Crystal  Symmetry  Case  Theory  Remark  Result  measured
Fr2HgF2Cl2(100) surface  #139  5.0 Å film  r²SCAN+rVV10+SOC  doubtful: it includes the strain energy of another functional's geometry  surface energy 0.26 J/m²  -
perovskite YVO3(001) surface  #62  5.2 Å film  HSE12s  -  largest spin moment on one atom 1.565 μB  -
CaMnF6  #225  Sb dopant on a Ca site, 1 in 4  BEEF-vdW  -  net spin moment of the cell 15 μB; largest spin moment on one atom 3.666 μB  -
GdSF  P4/nmm  neutral F vacancy, 24-atom cell, from the pure elements  GGA-PBEsol  -  formation energy 5.50 eV  -
Mn2Fe2PtNi  #38  -  GGA-PBEsol  doubtful  calculated band gap 0.00 eV  -
Pb7S5Se2  P-1  -  GGA-PBEsol  doubtful: it relaxed to a cell whose proportions differ from the given one's by over 8%; without LO-TO splitting  highest zone-center phonon frequency 221 cm⁻¹  -
TaVSi  #189  -  r²SCAN  -  density 9.811 g/cm³; mean distance to the nearest neighbour 2.516 Å; lattice constant a 6.691 Å; lattice constant c 3.404 Å; mean distance from Si to its 6 nearest neighbours 2.531 Å  -
KAg3Te2(100) surface  #12  15.7 Å film  r²SCAN  -  surface energy 0.44 J/m²  -
Na2Li2ZrS2O2  #12  -  r²SCAN  -  volume 14.9 Å³ per atom  -
HP2-SiS2  -  Ru dopant on a Si site (site 1 of 3), 1 in 12  OFR2  -  calculated widest gap near the Fermi level 0.793 eV; calculated gap between filled and empty levels 0.793 eV  -
SnS2  #166  Cr dopant on a Sn site (site 1 of 2), 1 in 12  rVV10  -  net spin moment of the cell 2.002 μB; largest spin moment on one atom 2.607 μB  -
BiBr3  #14  -  r²SCAN+D3(BJ)  -  mean spacing of the layers 6.434 Å  -
B19 TiAu martensite(100) surface  -  18.4 Å film  GGA-PBEsol  -  net magnetic moment 0.31 μB per atom  -
RhPCl2  #156  2D slab, 2 layers  rVV10  doubtful  electron affinity 6.14 eV  -
K3CrH6(110) surface  #225  11.9 Å film  HSE  -  largest spin moment on one atom 2.408 μB  -
K3F2Br(010) surface  #71  13.1 Å film  rev-vdW-DF2  -  ionization potential 5.16 eV  -
La3CuSnSe7  #173  Br dopant on a Se site (site 1 of 3), 1 in 14  PBEsol+U  doubtful: it relaxed to a cell whose proportions differ from the given one's by over 8%  net spin moment of the cell 0.500 μB; largest spin moment on one atom 0.083 μB  -
SrSn2Te3  #164  -  revTPSS  doubtful: it includes the strain energy of another functional's geometry  formation energy -0.79 eV per atom  -
MnCo2  #63  -  r²SCAN  -  formation energy 0.36 eV per atom  -
Ga2SeS  #160  2D slab, 2 layers  r²SCAN+D3(BJ)  -  cleavage energy 0.27 J/m²  -
B2 ScPt(110) surface  -  13.8 Å film  r²SCAN+SOC  -  work function 3.64 eV  -
Au2Cu3Al2  C2/m  (001) surface, 18.9 Å film  r²SCAN  -  mean distance to the nearest neighbour 2.563 Å; distance between the film's outermost nuclei 17.43 Å; shortest distance between two atoms 2.496 Å  -
Sc4GaC2Bi(11-20) surface  #187  8.4 Å film  BEEF-vdW  -  density of states within about 0.2 eV of the Fermi level 0.405 states/eV per atom  -
AlP(001) surface  #136  7.8 Å film  GGA-PBEsol  -  electron affinity 3.80 eV  -
HfZrTi2N4  R-3m  neutral Zr-on-Ti antisite, 32-atom cell, from the pure elements  r²SCAN  -  formation energy 0.16 eV  -
Pt2AuAg8  C2/m  (100) surface, 7.0 Å film  EAM (force field)  -  surface energy 1.98 J/m²  -
Hf4TaN4  #87  -  SCAN+rVV10  doubtful: it includes the strain energy of another functional's geometry  formation energy -1.73 eV per atom  -
SnTe  #62  2D slab, 3 layers  r²SCAN+rVV10  -  electron affinity 3.67 eV  SnTe (cubic, Fm-3m): electron affinity 4.5 eV (298 K)
La2In(010) surface  #62  11.1 Å film  r²SCAN+SOC  doubtful: it includes the strain energy of another functional's geometry  surface energy 0.81 J/m²  -
PuRh3(111) surface  #221  11.4 Å film  r²SCAN  -  density of states within about 0.2 eV of the Fermi level 2.409 states/eV per atom  -
Ti3GeO8  Cmmm  neutral O vacancy (site 3 of 3), 24-atom cell  HISS  -  calculated widest gap near the Fermi level 2.978 eV; calculated gap between filled and empty levels 2.978 eV  -
Ta2Nb  #164  -  PET-MAD-S 1.6 (machine-learned potential)  -  lowest optical phonon at the zone centre (negative if imaginary) 79.06 cm⁻¹  -